DD-RSH-CAM run on Mg3CdTe4 (P-43m), Cu on Mg's site, an ordered alloy (remark: this charge state isn't settled) finished: distance from the Cu atom to its nearest neighbour, Te (charge +1) = 2.66 Å, displacement of the Cu atom from the lattice site (charge +1) = 0.08 Å, distance from the Cu atom to its nearest neighbour, Te (charge 0) = 2.69 Å, displacement of the Cu atom from the lattice site (charge 0) = 0.00 Å, distance from the Cu atom to its nearest neighbour, Te (charge -1) = 2.66 Å, displacement of the Cu atom from the lattice site (charge -1) = 0.01 Å
r²SCAN+rVV10 run on BiSbTe3 (P2/m), Cu on Bi's site, an ordered alloy finished: distance from the Cu atom to its nearest neighbour, Te (charge -2) = 2.52 Å, displacement of the Cu atom from the lattice site (charge -2) = 1.13 Å